Simulation summary

the reaction Ti(C2H5)CpCl2* → TiCpCl2* + C2H5* on Al-terminated Al3Ti(110)
functional: rev-vdW-DF2
remark: the barrier may be far too high, as the path may not begin at the reactant's lowest pose
Ti-C distance in the transition state (breaking bond): 2.82 Å
magnitude of the transition state's imaginary frequency (rigid slab): 15 cm-1
net Bader charge on the adsorbate in the transition state: -1.20 e
zero-point correction to the forward barrier: 0.04 eV